With DFT-PBEsol, we obtain for Sc2Ag2Cu2CdIn in P-4m2 an incompressibility of 104 GPa.